Simulation summary

formula  space group  case  functional  result
ScInTe3  R3m  -  Meep, on r²SCAN with the gap of HSE06  efficiency of a flat lens's zone at 365 nm 12.1 %
hexagonal close-packed osmium  -  -  r²SCAN, with independent particles  film's extinction coefficient k at 248 nm 4.05; film's refractive index n at 248 nm 2.18
TmCuTe2  R-3m  -  hybrid DFT (HSE06)  lattice thermal conductivity along a at 300 K by the Boltzmann equation in HSE06 2.40 W/(m K); lattice thermal conductivity along b at 300 K by the Boltzmann equation in HSE06 2.40 W/(m K); lattice thermal conductivity along c at 300 K by the Boltzmann equation in HSE06 2.74 W/(m K); free path beyond which half of the heat is carried at 300 K by the Boltzmann equation in HSE06 41.4 nm; mean lattice thermal conductivity with one isotope of each element at 300 K by the Boltzmann equation in HSE06 2.52 W/(m K); share of the heat-carrying phonons' scattering that is by four-phonon collisions at 300 K by the Boltzmann equation in HSE06 22.0 %
LiBeN  P21/c  -  DD-r²SCANH  excess of the least direct gap over the band gap by DD-r2SCANH 0.27 eV
ZnBeO2  I-42d  -  hybrid DFT (HSE06)  complexity factor of the electrons in HSE06 1; electron mass in HSE06, in the lightest direction 0.39 mₑ; electron mass in HSE06, in the heaviest direction 0.42 mₑ; least vertical distance from the electrons' band to the next, near its edge, in HSE06 2.76 eV; assured complexity factor of the electrons in HSE06 1; assured density-of-states mass of the electrons in HSE06 0.39 mₑ
La3AlO  Pm-3m  -  r²SCAN+rVV10  volume 25.3 Å³ per atom
In4AsP3  I-42m  temperature: 300  r²SCAN+rVV10  lattice thermal conductivity in its best direction at 300 K by the Boltzmann equation in r2SCAN 40.33 W/(m K); mean lattice thermal conductivity with one isotope of each element at 300 K by the Boltzmann equation in r2SCAN 40.15 W/(m K); share of the heat-carrying phonons' scattering that is by four-phonon collisions at 300 K by the Boltzmann equation in r2SCAN 28.0 %; free path beyond which half of the heat is carried at 300 K by the Boltzmann equation in r2SCAN 842.7 nm; lattice thermal conductivity along a at 300 K by the Boltzmann equation in r2SCAN 40.33 W/(m K); lattice thermal conductivity along b at 300 K by the Boltzmann equation in r2SCAN 40.33 W/(m K)
Gd2ZrO5  P21/c  -  DFT (r2SCAN)  energy above competing phases 37 meV/atom